First-principles data

According to HSE06 ΔSCF on r²SCAN+rVV10 geometries, an O atom (in a molecule with no bond to the surface; bonded to C; accepting 2 H bonds from O) of intact adsorbed tBuCOOH on α-cristobalite SiO2(101) with 4.9 single silanols per nm² (coverage 0.61 per nm²) (remark: its lab check passed, but had no case like this) has a core-level O 1s binding energy (from the vacuum level of the adsorbate-free surface, calibrated to one measured line) of 537.99 eV and a core-level O 1s binding-energy shift (relative to the substrate's own line) of 0.04 eV.